Simulation summary

polar orthorhombic (Pca21) Hf0.5Zr0.5O2 with Gd on 6.25% of the cation sites and compensating vacancies on 1.56% of the O sites, film orientation (111), biaxial strain +1%, alloy model: one Hf15Zr15Gd2O63 SQS, domain state: single, tensor axes: 1 = long axis, 3 = P direction from the fluorite reference by r²SCAN (remark: not checked against measurements) → piezoelectric constant d33,f of a clamped film (along its normal) -1.69 pm/V
wurtzite AlN with Cr on 16.7% of the cation sites, stress-free, one quasi-random Al40Cr8N48 cell, single domain by HSE (remark: the same calculation in r2SCAN+rVV10 missed its lab check) → piezoelectric constant d33,f of a clamped film (along c) 7.71 pm/V
polar Pca2₁ phase of Hf0.5Zr0.5O2 with 6.25 cat.% Ti, film orientation (001), biaxial strain 0%, alloy model: one Hf15Zr15Ti2O64 SQS, domain state: single, tensor axes: 1 = long axis, 3 = P direction from the fluorite reference by r2SCAN+rVV10 (remark: not checked against measurements) → piezoelectric constant d33,f of a clamped film (along its normal) -4.77 pm/V
polar orthorhombic (Pca21) Hf0.5Zr0.5O2 with Ca on 9.38% of the cation sites and compensating vacancies on 4.69% of the O sites, stress-free, one Zr15Hf14Ca3O61 SQS, monodomain, 1 = long axis, 3 = polarization direction with fluorite as the nonpolar reference by r2SCAN+rVV10 (remark: not checked against measurements; a more distorted form of the stress-free polar phase is lower) → piezoelectric constant d33,f of a clamped film (along c) -1.47 pm/V
wurtzite Al0.75Sc0.25N with Si on 6.25% of the cation sites and compensating vacancies on 2.08% of the cation sites, (0001) film at 0% biaxial strain, one quasi-random Al32Sc12Si3N48 cell, single domain by r²SCAN (remark: the same calculation in r2SCAN+rVV10 missed its lab check) → piezoelectric constant d33,f of a clamped film (along its normal) 8.80 pm/V
wurtzite-type GaN with calcium substituted on 16.7% and hafnium on 16.7% of the cation sites, (0001) thin film under +2% biaxial strain, one quasirandom Ga32Ca8Hf8N48 supercell, monodomain state by r2SCAN+rVV10 (remark: this method missed its lab check) → piezoelectric constant d33,f of a clamped film (along its normal) 9.99 pm/V
lutetium-doped wurtzite AlN (33.3% of cation sites), (0001) thin film under -1% biaxial strain, one quasirandom Al32Lu16N48 supercell, monodomain state by LDA (remark: the same calculation in r2SCAN+rVV10 missed its lab check) → piezoelectric constant d33,f of a clamped film (along its normal) 8.52 pm/V
polar orthorhombic (Pca21) HfO2, (001) film, +1% biaxial strain, single domain, axis 1 = long axis, axis 3 ∥ P (fluorite reference) by GGA-PBEsol (remark: not checked against measurements) → piezoelectric constant d33,f of a clamped film (along its normal) -4.39 pm/V
yttrium-doped wurtzite GaN (8.33% of cation sites), (0001) thin film under -3% biaxial strain, one quasirandom Ga44Y4N48 supercell, monodomain state by LDA (remark: the same calculation in r2SCAN+rVV10 missed its lab check) → piezoelectric constant d33,f of a clamped film (along its normal) 1.56 pm/V
polar orthorhombic (Pca21) Hf0.5Zr0.5O2 with Sr on 6.25% of the cation sites and compensating vacancies on 3.12% of the O sites, (001) film at 0% biaxial strain, one quasi-random Hf15Zr15Sr2O62 cell, single domain, axis 1 the long one and 3 along the polarization as counted from fluorite by r2SCAN+rVV10 (remark: not checked against measurements) → piezoelectric constant d33,f of a clamped film (along its normal) -4.25 pm/V
wurtzite Al0.67Sc0.33N with Y on 16.7% of the cation sites, (0001) film at 0% biaxial strain, one quasi-random Al24Sc16Y8N48 cell, single domain by GGA-PBEsol (remark: the same calculation in r2SCAN+rVV10 missed its lab check) → piezoelectric constant d33,f of a clamped film (along its normal) 21.83 pm/V
scandium-doped wurtzite GaN (8.33% of cation sites), (0001) thin film under -1% biaxial strain, one quasirandom Ga44Sc4N48 supercell, monodomain state by r²SCAN (remark: the same calculation in r2SCAN+rVV10 missed its lab check) → piezoelectric constant d33,f of a clamped film (along its normal) 2.04 pm/V
polar Pca2₁ phase of HfO2 with 6.25 cat.% Si, film orientation (001), biaxial strain -1%, alloy model: one Hf30Si2O64 SQS, domain state: single, tensor axes: 1 = long axis, 3 = P direction from the fluorite reference by r²SCAN (remark: not checked against measurements) → piezoelectric constant d33,f of a clamped film (along its normal) -4.16 pm/V
lanthanum-doped wurtzite AlN (16.7% of cation sites) with dopants filling consecutive basal planes in turn, relaxed lattice, Al40La8N48 simulation cell, single ferroelectric domain by GGA-PBEsol (remark: the same calculation in r2SCAN+rVV10 missed its lab check) → piezoelectric constant d33,f of a clamped film (along c) 5.69 pm/V
polar orthorhombic (Pca21) HfO2 with Ba on 3.12% of the cation sites and compensating vacancies on 1.56% of the O sites, film orientation (001), biaxial strain -3%, alloy model: one Hf31BaO63 SQS, domain state: single, tensor axes: 1 = long axis, 3 = P direction from the fluorite reference by LDA (remark: not checked against measurements; functionals disagree widely) → piezoelectric constant d33,f of a clamped film (along its normal) -1.94 pm/V
wurtzite-type GaN with magnesium substituted on 8.33% and zirconium on 8.33% of the cation sites, (0001) thin film under -2% biaxial strain, one quasirandom Ga40Mg4Zr4N48 supercell, monodomain state by r2SCAN+rVV10 (remark: this method missed its lab check) → piezoelectric constant d33,f of a clamped film (along its normal) 2.55 pm/V